Calculated properties

When the F-decorated V_N near the interface between HfO$_2$ and GaN(0001) (1.5 Å into the GaN from interface 1, the Ga face, (0001), of GaN against HfO2) is calculated with DFT-r2SCAN (remark: one site in one model; the defect moves or rebonds away from this site; includes a wider rearrangement of the stack; its depth differs with its charge; not checked against measurements), the F binding energy, interstitial reference 5.1 Å into the GaN (positive = bound), n-type limit with E$_F$ at the GaN CBM is 1.58 eV. When the F-decorated V_N near the interface between Al$_2$O$_3$ and GaN(0001) (1.5 Å into the GaN from interface 1, the Ga face, (0001), of GaN against Al2O3) is calculated with DFT-r2SCAN (remark: one site in one model; the defect moves or rebonds away from this site; includes a wider rearrangement of the stack; a lower state of another sort isn't counted; not checked against measurements), the E$_{bind}$(F) referenced to F interstitial 5.1 Å deep in GaN, E$_F$ at valence-band maximum of GaN, positive for binding is 3.47 eV.